## SrBi₂ZrO₆ in R3
SevenNet-l3i5 (machine-learned potential) results
remark: doubtful: the cell is unstable against strain in DFT
isotropic shear modulus μ (Hill approximation): 19.59 GPa
polycrystalline Young's modulus (Hill): 54.21 GPa
C11: 128.4 GPa
C12: 99.20 GPa
C13: 45.45 GPa
C33: 95.45 GPa

## B82-Zr₂Al in P6₃/mmc
PET-OMAD-S (machine-learned potential) results
isotropic shear modulus μ (Hill approximation): 48.89 GPa
polycrystalline Young's modulus (Hill): 125.9 GPa
C11: 167.9 GPa
C12: 87.88 GPa
C13: 47.45 GPa
C33: 187.9 GPa

## Mg₃CuAl₃Ge₂ in P6̄2m
PET-OMat-S (machine-learned potential) results
isotropic shear modulus μ (Hill approximation): 33.79 GPa
polycrystalline Young's modulus (Hill): 87.19 GPa
C11: 120.8 GPa
C12: 57.53 GPa
C13: 37.81 GPa
C33: 117.8 GPa

## Sc6HfZrO2 in Cm
MACE-MPA-0 (machine-learned potential) results
isotropic shear modulus μ (Hill approximation): 47.31 GPa
polycrystalline Young's modulus (Hill): 121.2 GPa
frequency of the highest optical mode at Γ in the computed cell: 441.8 1/cm
ΔE_mix vs. Cm Sc₃ZrO and Cm Sc₃HfO: 0.686 meV per atom
Hill-averaged Poisson ratio: 0.281
isotropic aggregate V_P: 5.587 km s⁻¹

## ZrSc₂Pt₃Zn₃ in Amm2
PET-OMAD-S (machine-learned potential) results
isotropic shear modulus μ (Hill approximation): 39.90 GPa
polycrystalline Young's modulus (Hill): 108.7 GPa
frequency of the highest optical mode at Γ in the computed cell: 235.7 1/cm
ΔE_mix vs. P6̄2m ScPtZn and P6̄2m ZrPtZn: 2.188 meV per atom
Hill-averaged Poisson ratio: 0.362
isotropic aggregate V_P: 4.189 km s⁻¹

## InGa₂As₂Sb in I4̄m2
SevenNet-l3i5 (machine-learned potential) results
isotropic shear modulus μ (Hill approximation): 22.05 GPa
polycrystalline Young's modulus (Hill): 57.08 GPa
C11: 78.65 GPa
C12: 25.06 GPa
C13: 35.08 GPa
C33: 69.27 GPa

## ScPtAg in P4/nmm
PET-MAD-S 1.6 (machine-learned potential) results
isotropic shear modulus μ (Hill approximation): 32.01 GPa
polycrystalline Young's modulus (Hill): 86.52 GPa
C11: 116.4 GPa
C12: 100.6 GPa
C13: 67.87 GPa
C33: 170.0 GPa

## Ni2As in Fm-3m
MACE-MPA-0 (machine-learned potential) results
isotropic shear modulus μ (Hill approximation): 34.99 GPa
polycrystalline Young's modulus (Hill): 97.53 GPa
C11: 175.8 GPa
C12: 141.7 GPa
C44: 56.28 GPa
Hill-averaged Poisson ratio: 0.394

## TiPtAuCu in I4̄m2
PET-MAD-S 1.6 (machine-learned potential) results
isotropic shear modulus μ (Hill approximation): 53.82 GPa
polycrystalline Young's modulus (Hill): 146.1 GPa
C11: 206.4 GPa
C12: 142.8 GPa
C13: 149.0 GPa
C33: 255.0 GPa

## HfZrSn2S8 in I-4m2
PET-MAD-S 1.6 (machine-learned potential) results
remark: doubtful: the cell is unstable against strain in DFT
isotropic shear modulus μ (Hill approximation): 19.11 GPa
polycrystalline Young's modulus (Hill): 53.27 GPa
C11: 129.6 GPa
C12: 39.09 GPa
C13: 58.27 GPa
C33: 212.2 GPa

## Ti6C5O in C2/m
MACE-MPA-0 (machine-learned potential) results
isotropic shear modulus μ (Hill approximation): 183.0 GPa
polycrystalline Young's modulus (Hill): 448.2 GPa
Hill-averaged Poisson ratio: 0.224
isotropic aggregate V_P: 10.19 km s⁻¹
shear sound speed (polycrystalline): 6.076 km s⁻¹
θ_D from elastic constants: 925.1 K

## BaPdAg2In4 in R-3m
PET-MAD-S 1.6 (machine-learned potential) results
isotropic shear modulus μ (Hill approximation): 19.55 GPa
polycrystalline Young's modulus (Hill): 52.25 GPa
C11: 102.0 GPa
C12: 48.69 GPa
C13: 31.56 GPa
C33: 67.61 GPa

## MgHg₃SeTe₃ in Pmm2
GAM results
isotropic shear modulus μ (Hill approximation): 12.36 GPa
polycrystalline Young's modulus (Hill): 32.46 GPa
frequency of the highest optical mode at Γ in the computed cell: 218.1 1/cm
Hill-averaged Poisson ratio: 0.313
isotropic aggregate V_P: 2.705 km s⁻¹
shear sound speed (polycrystalline): 1.412 km s⁻¹

## CsCrTe₂ in R3̄m
SevenNet-0 (machine-learned potential) results
isotropic shear modulus μ (Hill approximation): 10.78 GPa
polycrystalline Young's modulus (Hill): 28.39 GPa
C11: 45.85 GPa
C12: 16.85 GPa
C13: 17.22 GPa
C33: 39.12 GPa

## V₆IrRh₃ in Amm2
MACE-MPA-0 (machine-learned potential) results
isotropic shear modulus μ (Hill approximation): 62.04 GPa
polycrystalline Young's modulus (Hill): 167.6 GPa
frequency of the highest optical mode at Γ in the computed cell: 261.0 1/cm
ΔE_mix vs. I4/mmm V₃Rh₂ and I4/mmm V₃Ir₂: -5.838 meV per atom
Hill-averaged Poisson ratio: 0.351
isotropic aggregate V_P: 5.250 km s⁻¹

## Li₂MgZrSeS₃ in Pm
PET-MAD-S 1.6 (machine-learned potential) results
isotropic shear modulus μ (Hill approximation): 34.23 GPa
polycrystalline Young's modulus (Hill): 84.28 GPa
frequency of the highest optical mode at Γ in the computed cell: 355.1 1/cm
ΔE_mix vs. P2/m Li₂MgZrSe₄ and P2/m Li₂MgZrS₄: 9.336 meV per atom
Hill-averaged Poisson ratio: 0.231
isotropic aggregate V_P: 5.362 km s⁻¹

## Fe₃Pt₂Ni in C2/m
PET-OMat-S (machine-learned potential) results
isotropic shear modulus μ (Hill approximation): 79.74 GPa
polycrystalline Young's modulus (Hill): 208.4 GPa
Hill-averaged Poisson ratio: 0.307
isotropic aggregate V_P: 4.711 km s⁻¹
shear sound speed (polycrystalline): 2.487 km s⁻¹
θ_D from elastic constants: 350.0 K

## Rb₂Cd₂OSe₂ in C2/m
MACE-MPA-0 (machine-learned potential) results
isotropic shear modulus μ (Hill approximation): 11.67 GPa
polycrystalline Young's modulus (Hill): 29.81 GPa
Hill-averaged Poisson ratio: 0.277
isotropic aggregate V_P: 2.810 km s⁻¹
shear sound speed (polycrystalline): 1.560 km s⁻¹
θ_D from elastic constants: 170.0 K

## chalcopyrite AgAlS₂
GGA-PBEsol results
isotropic shear modulus μ (Hill approximation): 20.91 GPa
polycrystalline Young's modulus (Hill): 57.39 GPa
C11: 95.52 GPa
C12: 66.52 GPa
C13: 65.29 GPa
C33: 88.72 GPa

## BiSb₃S₂Se₄ in Pm
rVV10 results
isotropic shear modulus μ (Hill approximation): 21.92 GPa
polycrystalline Young's modulus (Hill): 54.77 GPa
frequency of the highest optical mode at Γ in the computed cell: 206.8 1/cm
ΔE_mix vs. R3̄m Bi₂SSe₂ and R3̄m Sb₂SSe₂: 0.560 meV per atom
Hill-averaged Poisson ratio: 0.249

## Fe₄NiPt₃ in I4/mmm
MACE-MPA-0 (machine-learned potential) results
isotropic shear modulus μ (Hill approximation): 85.28 GPa
polycrystalline Young's modulus (Hill): 224.3 GPa
frequency of the highest optical mode at Γ in the computed cell: 240.2 1/cm
ΔE_mix vs. P4/mmm FePt and P4/mmm FeNi: 5.924 meV per atom
Hill-averaged Poisson ratio: 0.315
isotropic aggregate V_P: 4.869 km s⁻¹

## CrIn₂Se₂S₂ in Imma
PET-OMat-S (machine-learned potential) results
isotropic shear modulus μ (Hill approximation): 18.85 GPa
polycrystalline Young's modulus (Hill): 50.45 GPa
frequency of the highest optical mode at Γ in the computed cell: 284.2 1/cm
ΔE_mix vs. Imma CrIn₂Se₄ and Imma CrIn₂S₄: -4.694 meV per atom
Hill-averaged Poisson ratio: 0.338
isotropic aggregate V_P: 3.953 km s⁻¹

## Cd₄HgSe₅ in R3m
Stillinger-Weber (force field) results
isotropic shear modulus μ (Hill approximation): 28.37 GPa
polycrystalline Young's modulus (Hill): 72.25 GPa
C11: 93.91 GPa
C12: 34.28 GPa
C13: 31.25 GPa
C33: 96.98 GPa

## AlMgZnSbO₆ in R3
SevenNet-l3i5+D3(BJ) (machine-learned potential) results
isotropic shear modulus μ (Hill approximation): 96.40 GPa
polycrystalline Young's modulus (Hill): 246.8 GPa
C11: 346.3 GPa
C12: 137.2 GPa
C13: 110.1 GPa
C33: 287.3 GPa